Calculated properties

Compound; Symmetry; Case; Theory; Remark; Result
(100)-oriented Pb5CdS6 surface; C2/m, No. 12; 10.1 Å film; HSE06; -; "average nearest-neighbor distance 2.653 Å; film thickness measured between the outermost atomic centers 10.43 Å; min. internuclear distance 2.480 Å"
Y6CSe5; C2/m, No. 12; neutral native selenium interstitial, 36-atom cell; r2SCAN; -; density of states within about 0.4 eV of the Fermi energy 0.333 states/eV per atom
Co2Pd3Pt5Cu6; P1; -; EAM (force field); -; average volume per atom 13.2 Å³ per atom
(110)-oriented NiCu3 surface; P4/mmm, No. 123; 5.3 Å film; LDA; -; work function φ 5.11 eV
AgAu2InSb2; P-4m2, No. 115; neutral gold vacancy, 24-atom cell, from the pure elements; SevenNet-l3i5 (machine-learned potential); -; formation enthalpy 0.48 eV
(10-10)-oriented Y3CBi surface; P63/mmc, No. 194; 11.7 Å film; LDA; -; work function φ 3.08 eV
Ca2AlSi; Amm2, No. 38; -; PET-OMat-S (machine-learned potential); without LO-TO splitting; ω_max(Γ) 342 cm^-1
Cs2ScTlI6; R-3, No. 148; selenium substitutional on iodine, 1 in 18; PBEsol; -; ΔE_sub 1.60 eV
BaSn2O3; C2, No. 5; neutral barium vacancy (4-fold site), 36-atom cell, from the pure elements; mBEEF; doubtful: it includes the strain energy of another functional's geometry; formation enthalpy 6.90 eV
Ti5CuNi2; I4/mmm, No. 139; -; LDA; -; enthalpy of formation -0.17 eV per atom
(010)-oriented Fe3B4 surface; Immm, No. 71; 7.4 Å film; GAM; -; magnetic moment 0.70 μB per atom
Sr3CaZn4; P4/mmm; La substituting for Ca, 1 in 4; HSE06; -; density of states within about 0.4 eV of the Fermi energy 0.612 states/eV per atom